First-principles data

compound & space group & case & method & remark & result \\
\hline
H$_{2}$* + Br* → HBr* + H* on Mo(110) predosed to 3.6 Br per nm² & - & in-plane cell area 1.12 nm² & RPBE//rev-vdW-DF2 & no saddle was found on the path & energy of the proposed path's top above the separately adsorbed reactants 1.85 eV; energy of the proposed path's top above the separately adsorbed products 0.53 eV \\
solid Ga(dmae)2Cl & - & molecular crystal, space group Pna21, 4 formula units per primitive cell, an ordered model of a disordered crystal & r2SCAN-D4//rev-vdW-DF2 & the same calculation in rev-vdW-DF2 missed its lab check on differences between like compounds & static sublimation energy (no vibrations) 101.7 kJ/mol; sublimation enthalpy at 298 K 96.1 kJ/mol; D4 dispersion part of the static sublimation energy 57.5 kJ/mol \\
GeSi3 & P-4m2 & Ti on Ge's site, an ordered alloy, in the growth that favours it most, with chemical potentials relative to the elements of -1.66 eV for Ti and 0 eV for Ge & r2SCAN with HSE06 band edges & not checked against measurements & formation energy with Fermi level at valence band top (charge +2) 4.17 eV; formation energy with Fermi level at valence band top (charge +1) 4.09 eV; formation energy with Fermi level at valence band top (charge 0) 3.90 eV; formation energy with Fermi level at valence band top (charge -1) 5.12 eV; formation energy with Fermi level at valence band top (charge -2) 6.51 eV; formation energy with Fermi level in mid gap 3.90 eV \\
bare GaAs(110) & - & Cl atom (bonded to Mo; one of 2 alike) of intact adsorbed MoO2Cl2, coverage 0.74 per nm² & HSE06 ΔSCF on r2SCAN+rVV10 geometries & its lab check passed, but had no case like this; less sure, as electrons probably drifted into a level that the hole pulls down & core-level Cl 2p3/2 binding energy (from the vacuum level of the adsorbate-free surface, calibrated to one measured line) 203.38 eV \\
SiHI* → SiH* + I* on Ru/Si-terminated RuSi(110) with the CsCl structure & - & - & optB88-vdW//rev-vdW-DF2 & not checked against measurements & reaction energy (each species adsorbed separately) -0.16 eV \\
gas-phase reaction Mo(cyclo[CH2CHCHCHCHCHCH])(CO)2 + Si(OH)(NH2)3 → MoH(cyclo[CH2CHCHCHCHCHCH])(OSi(NH2)3)(CO)2 & - & second reactant: a molecular model of a silanol on nitride; surface modeled: silicon nitride & ωB97M-V//ωB97X-D3(BJ) & not checked against measurements & reaction enthalpy at 298 K -68.0 kJ/mol; Gibbs energy of reaction at 100 °C and 1 bar 5.9 kJ/mol; Gibbs energy of reaction at 200 °C and 1 bar 26.9 kJ/mol; Gibbs energy of reaction at 300 °C and 1 bar 47.9 kJ/mol; Gibbs energy of reaction at 400 °C and 1 bar 68.9 kJ/mol \\
interstitial C at the RuAl(110)/N-terminated TiN(111) interface & - & one solute atom per 1.64 nm², with TiN strained 1.7% and -1.2% to fit a 13:21 surface-cell match at 11.3° rotation & DFT-r2SCAN & not checked against measurements; an idealized interface, with no sites tried inside the TiN & segregation energy from an interstitial site in bulk RuAl (negative if bound) (most stable site) -0.27 eV \\
InGaZnO$_{4}$ & P2/m, #10 & defect pair of a tin substitutional on gallium and hydrogen in an interstitial position, ordered cations, spin moment of 1 μB in the +1 charge state and 0 μB in the 0 charge state, with the 0 state in a metastable geometry & HISS & one charge is never the lowest (negative U); the pair isn't bound at some charges; one vibration describes it poorly; from an extrapolated curve; such barriers missed their lab check, and real ones can be far lower & Marcus capture barrier (electron capture at charge +1) 0.05 eV; Marcus capture barrier (hole capture at charge 0) 0.49 eV \\
α-quartz SiO$_{2}$ & P3$_{2}$21, #154 & defect pair of an arsenic substitutional on silicon and a boron substitutional on silicon, charge -1, spin 1/2, about C1 symmetry, nucleus: O with 1 Si at 1.60 Å and 1 As at 1.89 Å, 1.89 Å from the atom with the most spin & r2SCAN on HSE06 geometries & this charge is never the stable one; in a test radical the isotropic part was over 25% off the all-electron value & isotropic ¹⁷O hyperfine coupling a -162 MHz; axial ¹⁷O hyperfine coupling b (A∥ = a + 2b) -36.9 MHz \\
the reaction Si2H6* + Cl* → SiH3SiH2* + HCl* on Si-terminated hexagonal MoSi2(10-11) & - & - & harmonic transition-state theory on rev-vdW-DF2 & this method missed its lab check on barriers; a bond is so stretched that an adsorbate may be little more than its pieces & log10 of the backward rate constant in s⁻¹ (300 °C, per site at unit coverages) 1.6 \\
SiH$_{3}$I* on Si/Ti-terminated Ti$_{5}$Si$_{3}$(0001) & - & - & rev-vdW-DF2 & this method missed its lab check; the program warned about an electronic state; an adsorbate has partly split & adsorption energy (negative if bound) -2.88 eV; formation energy (against SiH4(g), HI(g) and H2(g)) -3.53 eV \\
solid Zn2(C11H17)2 (C11H17 has SMILES CCc1c(C)c(C)[c-](C)c1C) & - & molecular crystal, space group P-1, 2 formula units per primitive cell & rev-vdW-DF2 & - & mean Zn-C bond length 2.285 Å; mean Zn-Zn bond length 2.279 Å; shortest intermolecular C-H contact 2.58 Å; shortest intermolecular H-H contact 2.14 Å; shortest intermolecular C-C contact 3.47 Å; shortest intermolecular Zn-C contact 3.67 Å \\
Al segregant at the coincidence interface between Ir(111) and β-Si$_{3}$N$_{4}$(0001) & - & one solute atom per 1.60 nm², with Si$_{3}$N$_{4}$ strained 3.2% and 3.2% to fit a 25:3 surface-cell match at 30° rotation & DFT-PBEsol & not checked against measurements; an idealized interface, with no sites tried inside the Si3N4 & segregation energy from a substitutional site in bulk Ir (negative if bound) (most stable site) -0.66 eV \\
the gas-phase dissociation GeCl2(NEtMe) → GeCl2 + NEtMe & - & - & PBE0-D3(BJ)//ωB97X-D3(BJ) & not checked against measurements & bond dissociation energy at 0 K 1.23 eV \\
H-terminated Si(001)-(2×1) & - & reaction AsH3(g) + H* → AsH2* + H2(g) (exchange with a surface group; the two bonds swap partners) at a surface Ge atom next to Ge, A = 2.36 nm² per surface cell & rev-vdW-DF2//r2SCAN+rVV10 & not checked against measurements & activation barrier (from the adsorbed state) 1.66 eV; transition-state energy (relative to the separated reactants) 1.48 eV; reverse barrier (from the adsorbed products) 2.03 eV; overall barrier (largest rise from any state to a later one, desorption included) 1.66 eV \\
B4 ZnO & - & arsenic substitutional on zinc, charge +2, spin 1/2, about C3v symmetry, nucleus: O with 1 As at 1.86 Å and 3 Zn at 2.09 to 2.14 Å, 1.86 Å from the atom with the most spin, mean of 3 alike & DFT-HSE06 & this charge is never the stable one & principal ¹⁷O hyperfine value (smallest in size) -141 MHz; principal ¹⁷O hyperfine value (middle in size) -141 MHz; principal ¹⁷O hyperfine value (largest in size) -225 MHz; core-polarization part of the isotropic ¹⁷O hyperfine coupling 20.3 MHz \\
amorphous In-Ga-Zn oxide (In:Ga:Zn = 4:2:3) & - & O atom (bonded to 1 In and 2 Ga; 3.36 Å from the defect) at interstitial H (charge +1; as a hydroxyl; nearest metals Zn at 2.5 Å, In at 2.6 Å, In at 2.9 Å, In at 3.1 Å and Ga at 3.2 Å) & LAK on r2SCAN geometries & such values missed their lab check; a learned potential made the glass & quadrupole coupling C_Q of ¹⁷O 5.06 MHz \\
gas-phase reaction LuEt3 → LuHEt2 + C2H4 & - & - & ωB97M(2)//PBE0-D3(BJ) & not checked against measurements; the saddle lies below the separated products & activation enthalpy at 298 K (one step) 76.8 kJ/mol \\
germanium-doped 4H-SiC (P6_3mc) containing 1.0×10²¹ cm⁻³ of substitutional Ge_C (2.08% of that sublattice) & - & periodic array of neutral dopants, site beside 4 Si (quasi-cubic), at the undoped r2SCAN lattice, a competing form, moved to the site beside 4 Si (hexagonal), site symmetry 3m & DFT-r2SCAN & not checked against measurements & energy relative to the preferred form with site symmetry 3m 0.00 eV; mean nearest-neighbor distance of Ge 2.163 Å; shortest nearest-neighbor distance of Ge 2.159 Å; longest nearest-neighbor distance of Ge 2.176 Å; displacement of Ge from the lattice site 0.00 Å \\
oxygen vacancy near the a-HfO$_{2}$/a-In$_{2}$O$_{3}$ interface & - & z = 0.7 Å into a-HfO$_{2}$ (z = 0 at interface 2), bonding neighbors: 2 Hf, 2 In & DFT-r2SCAN & one site in one model; shallow levels aren't counted; a nearby site is lower; a lower state of another sort isn't counted; a lower structure may be missing & stable charge across the gap of amorphous In2O3 2 e \\
fourth transition state in the aqueous cleavage of the Si-N bond of Si(CH3)(NH2)2-NHSiH3 (a cluster model of SiCN) by water & - & 3 further explicit waters, in pure water, associative path; at this point: Si-N breaks & ωB97M-V/SMD//B3LYP-D4 & - & Si-N Wiberg bond order (bond to the leaving group) 0.19; intrinsic atomic orbital charge on the central Si 1.68 e; intrinsic atomic orbital charge on the leaving N -0.98 e \\
cyclo[CH(SiH$_{3}$)CHCHCHCH](ads) on TiSi(210) (Si-terminated, axis convention b < c < a) & - & - & rev-vdW-DF2 & this method missed its lab check & adsorption energy (negative if bound) -1.71 eV; formation energy (against SiH4(g), CH4(g) and H2(g)) 4.28 eV \\
copper interstitial in amorphous Y$_{2}$Si$_{2}$O$_{7}$ & - & in charge state -1, E$_{F}$ = (E$_{VBM}$ + E$_{CBM}$)/2, averaged over the most favourable site per cell & DFT-r2SCAN & not checked against measurements; a learned potential made the glass; the glass settled further in some cells & solution energy (against bulk Cu) 3.27 eV; solution energy (against a free Cu atom) -0.63 eV \\
antipolar orthorhombic (Pbca) Hf0.5Zr0.5O2 with Ce on 6.25% of the cation sites & - & clamped to the polar phase's (111) plane at 0% biaxial strain, in its own lowest orientation, one quasi-random Hf15Zr15Ce2O64 cell & DFT (LDA) & not checked against measurements & shortest edge of the pseudocubic cell 5.011 Å; middle edge of the pseudocubic cell 5.040 Å; longest edge of the pseudocubic cell 5.208 Å \\